DFT results

Formula, Symmetry, Case, Method, Remark, Calculated bandgap energy [eV]
Ti₂Mo₃Si₄(010) surface, P2₁/c, film thickness 13.2 Å, AM05, -, 0.0
Sn₂TaSe₆, R3̄, -, LDA, -, 0.0
Cs₂SrSe₂O₈, R3̄m, -, PBE0, -, 6.8
Cs4SeSO6, P3m1, -, r²SCAN+D3(BJ), -, 4.3
PuOBr(100) surface, P4/nmm, film thickness 10.1 Å, HSE06, doubtful, 2.4
CdInPS, R3m, "(11-20) surface, 4.1 Å film", HSE06, -, 2.9
Ag₂In(001) surface, Cmcm, film thickness 9.6 Å, HSE06, -, 0.0
Cu2InSn, Pmmn, "(100) surface, 4.1 Å film", HSE06, -, 0.0